NiF* + * → Ni* + F* on Si-terminated NiSi2(111), with * a surface site
functional: rev-vdW-DF2
remark: the saddle is mainly another motion than the bond's breaking
stretched Ni-F bond length in the TS geometry (bond breaking): 1.83 Å
ν‡ (magnitude of the imaginary frequency, fixed slab): 51 cm-1
net QTAIM charge on the adsorbate in the transition state: -0.57 e
zero-point vibrational energy correction to the forward reaction barrier: 0.00 eV

elementary step NiF2* → NiF* + F* at the Ni/Si-terminated (111) surface of NiSi
functional: rev-vdW-DF2
remark: the saddle has no imaginary mode on a rigid slab; the surface itself rearranges; the barrier may be too low, as DFT didn't follow the whole path
stretched Ni-F bond length in the TS geometry (bond breaking): 2.46 Å
net QTAIM charge on the adsorbate in the transition state: -1.91 e
zero-point vibrational energy correction to the forward reaction barrier: -0.01 eV